DFT results

Crystal, Symmetry, Case, Method, Vacuum work function [eV]
Pd₃Cu intermetallic, P3̄m1, (0001)-oriented surface, r²SCAN, 5.18